Computed values

* (001)-oriented La₂WN₃ surface (C2/m): r2SCAN specific surface energy 1.28 J/m^2